Simulation summary

- Fe3Ni in P2/m, +2% uniaxial strain along [100], other dimensions held: MS1 calculated E_gap 0.0 eV
- Ag2CdZn3Ga2S8 in P1, at 8 GPa: mTASK calculated E_gap 3.5 eV
- Co₅USi₃ in P4/mmm, No. 123, biaxially strained by +2.25% in the (001) plane, cell otherwise fixed: hybrid DFT (HSE06) calculated E_gap 0.0 eV
- CClN in Pmmn, No. 59: HSE06+D3 calculated E_gap 7.4 eV
- PdRb₂O₂ in Immm, No. 71: hybrid DFT (HSE06) calculated E_gap 3.0 eV
- C₁₆H₄F₆P₂Se₂ in P1̄, No. 2: HSE06+D3 calculated E_gap 2.1 eV
- Ga₄CdS₇ in C2/c, No. 15: B3PW91 calculated E_gap 2.4 eV
- NiW₃Ta₂ in C2, No. 5, at 8 gigapascals: HSEsol calculated E_gap 0.0 eV
- fcc Ru, biaxially strained by +1% in the (111) plane, cell otherwise fixed: DFT (r2SCAN) calculated E_gap 0.0 eV [experiment: unstrained Ru (phase not stated): band gap 0 eV (a metal, no gap)]
- In₄GaN₄Bi in R3m, No. 160: hybrid DFT (HSE06) calculated E_gap 0.0 eV
- NbTaSe in P4mm, No. 99, P4mm atomic arrangement with 27% mixed pairs: rVV10 calculated E_gap 0.0 eV
- C₁₀H₁₀AuN₂S₈ in P1̄, No. 2: GW (G0W0@r²SCAN) (remark: doubtful) calculated E_gap 0.9 eV
- Al₂InGaN₄ in C2/m, No. 12: CAM-B3LYP calculated E_gap 6.4 eV
- PdCo₂SiO₄ in Fmm2, No. 42, biaxially strained by +3% in the (001) plane, cell otherwise fixed: mBEEF calculated E_gap 0.5 eV
- Ni₂HfSi₂ in I4/mmm, No. 139, uniaxial [100] strain of -1.5%: DFT (r2SCAN) calculated E_gap 0.0 eV
- Sb₇AlN₄P₄ in P3m1, No. 156, lattice parameters set to In₇AlN₄P₄ values: hybrid DFT (HSE06) calculated E_gap 0.0 eV
- LaF2I in R-3m, -1.5% biaxial strain in the (0001) plane: HSE06+D3 calculated E_gap 4.7 eV
- Ag₂AuS₂ in C2/m, No. 12: DFT-PBEsol calculated E_gap 0.0 eV
- CrMo₆Ta in Cm, No. 8: HSE12s calculated E_gap 0.0 eV
- MoRh6Ga in P4/mmm, +2.4% uniaxial strain along [100], other dimensions held: DFT-PBEsol calculated E_gap 0.0 eV
- Hg₂PoTe in P4/mmm, No. 123: DFT (LDA) calculated E_gap 0.0 eV
- Mn₂PbMgTe₄ in R3m, No. 160, lattice parameters set to MgHgMn₂Te₄ values: hybrid DFT (HSE06) calculated E_gap 1.4 eV
- Hf2Zr2Al3 in P6/mmm, +2% biaxial strain in the (0001) plane, other dimensions held: hybrid DFT (HSE06) calculated E_gap 0.0 eV
- Sn₃Si₆C in Imm2, No. 44, +1% equibiaxial strain in (001): hybrid DFT (HSE06) calculated E_gap 0.0 eV
- Au₃Pd₄Ta₂ in C2/m, No. 12: WC calculated E_gap 0.0 eV
- Al₃Sc₂BN₆ in R3, No. 146: HSE12s calculated E_gap 4.7 eV
- SnAu₂MgS₄ in P4̄2m, No. 111: DFT (r2SCAN) (remark: doubtful: the gap is so narrow that the bands may be crossed or inverted) calculated E_gap 0.1 eV
- In₁₂NiCo in I4/mmm, No. 139: DFT-PBEsol calculated E_gap 0.0 eV
- HfSi₅CGe₅ in P3m1, No. 156: hybrid DFT (HSE06) calculated E_gap 0.0 eV
- scheelite HfGeO₄: evGW0@r²SCAN calculated E_gap 6.8 eV
- Pt₃NiO₈ in P3̄m1, No. 164: B3PW91 calculated E_gap 2.3 eV
- NbSc₂LiO₆ in P2₁/c, No. 14: DFT-PBEsol calculated E_gap 3.4 eV